Simulation summary

Q: What does revPBE give for MgBi2TiO6 [R-3]?
A: The ΔEf is -1.9 eV per atom.